Calculated properties

formula	case	method	remark	shortest Hf-O bond distance [Å]	largest bonded Hf–O distance [Å]	d_Hf-F [Å]	Hf(surface)-N(adsorbate) bond distance [Å]
amorphous HfO2 with 6.7 F per nm²	surface Hf atom (bonded to 5 O and F, and to N of the adsorbate; 3.3 Å below the adsorbate-free surface's top heavy atom) beside intact adsorbed pyridine, coverage 0.84 per nm²	r2SCAN+rVV10	one small patch, and a learned potential made the glass; the surface is metastable, as it has a lower form	2.00	2.62	2.11	2.46